* V_O containing one H in a-InGaZnO₄, mean over 3 sites with 1 In + 1 Ga + 2 Zn around the site: HSE06 (remark: a learned potential made the glass; not checked against measurements) reaction energy per H of filling the vacancy from H2 gas (negative if favourable) (charge +2 when empty and +1 when filled, Fermi level at the conduction band minimum) -0.35 eV